Within r2SCAN ΔSCF on r2SCAN+rVV10 geometries, a surface Ru atom (bonded to 9 Ru, and to N of the adsorbate; 0.2 Å above the adsorbate-free surface's top heavy atom; one of 3 alike) beside intact adsorbed ZrCp(NMe2)3 on Ru(0001) (clean surface) (coverage 0.99 per nm²) (remark: its lab check passed, but had no case like this) is found to have an EB(Ru 3d5/2) (EF = 0, calibrated to one experimental line) of 279.80 eV, a ΔEB(Ru 3d5/2) relative to the substrate line of -0.20 eV, an initial-state Ru 3d5/2 chemical shift referenced to the substrate signal of -0.20 eV and a ΔBE_final(Ru 3d5/2) vs. substrate peak of 0.00 eV.